Simulation summary

| Crystal | Case | Method | Remark | Mo 3d5/2 binding energy (referenced to the Fermi level, calibrated to one measured line) [eV] | Mo 3d5/2 relative binding energy (substrate line set to zero) [eV] |
|---|---|---|---|---|---|
| half-monolayer (2×1) phase of O in triply coordinated sites on Mo(110) | surface Mo atom (bonded to 2 O and 10 Mo, and to N of the adsorbate; 0.9 Å below the adsorbate-free surface's top heavy atom) beside reacted Hf(NEt2)4 (split into C12H30HfN3 (on O) and C4H10N (on Mo)), adsorbed at a surface density of 0.55 × 10¹⁴ per cm² | PBEsol ΔSCF on r²SCAN+rVV10 geometries | its lab check passed, but had no case like this; other products may be lower | 228.28 | 0.38 |